Simulation summary

[r2SCAN+rVV10] SnNSe (space group P21/c): hole density-of-states effective mass = 1.0 m0, valence band effective density of states N_v at 300 K = 2.7e+19 per cm³, VB1–VB2 splitting = 0.23 eV
[r2SCAN+rVV10] HgGeF5 (space group #2): hole density-of-states effective mass = 6.7 m0, valence band effective density of states N_v at 300 K = 4.4e+20 per cm³, VB1–VB2 splitting = 1.92 eV
[r2SCAN+rVV10] Bi2Se2S (space group #62): hole density-of-states effective mass = 1.5 m0, valence band effective density of states N_v at 300 K = 4.6e+19 per cm³, VB1–VB2 splitting = 0.10 eV
[r2SCAN+rVV10] scandium thiophosphate (ScPS4) (space group #2): hole density-of-states effective mass = 2.3 m0, valence band effective density of states N_v at 300 K = 9e+19 per cm³, VB1–VB2 splitting = 0.01 eV
[r2SCAN+rVV10] C4H12F2Ga2N2O8P2 (space group #2): hole density-of-states effective mass = 12 m0, valence band effective density of states N_v at 300 K = 1.1e+21 per cm³, VB1–VB2 splitting = 0.05 eV
[r2SCAN+rVV10] YCl2F (space group #71): hole density-of-states effective mass = 5.0 m0, valence band effective density of states N_v at 300 K = 2.8e+20 per cm³, VB1–VB2 splitting = 0.04 eV
[r2SCAN+rVV10] AgAu2F12 (space group P-1): hole density-of-states effective mass = 14 m0, valence band effective density of states N_v at 300 K = 1.3e+21 per cm³, spacing between the uppermost valence band and the next one of like spin = 0.13 eV
[r2SCAN+rVV10] K2(NH3)H2 (space group Cm): hole density-of-states effective mass = 4.2 m0, valence band effective density of states N_v at 300 K = 2.2e+20 per cm³, VB1–VB2 splitting = 0.18 eV
[r2SCAN+rVV10] AgTcCl4 (space group P-1): hole density-of-states effective mass = 7.6 m0, valence band effective density of states N_v at 300 K = 5.3e+20 per cm³, spacing between the uppermost valence band and the next one of like spin = 0.00 eV
[r2SCAN+rVV10] Gd3BiO4Br4 (space group Amm2): hole density-of-states effective mass = 5.7 m0, valence band effective density of states N_v at 300 K = 3.4e+20 per cm³, spacing between the uppermost valence band and the next one of like spin = 0.01 eV
[r2SCAN+rVV10] thorium triselenide (ThSe3) (space group #11): hole density-of-states effective mass = 6.3 m0, valence band effective density of states N_v at 300 K = 4e+20 per cm³, VB1–VB2 splitting = 0.01 eV
[r2SCAN+rVV10] USbSe4 (space group #12): hole density-of-states effective mass = 1.0 m0, valence band effective density of states N_v at 300 K = 2.6e+19 per cm³, spacing between the uppermost valence band and the next one of like spin = 0.05 eV
[r2SCAN+rVV10] AgP15 (space group #2): hole density-of-states effective mass = 1.9 m0, valence band effective density of states N_v at 300 K = 6.5e+19 per cm³, VB1–VB2 splitting = 0.21 eV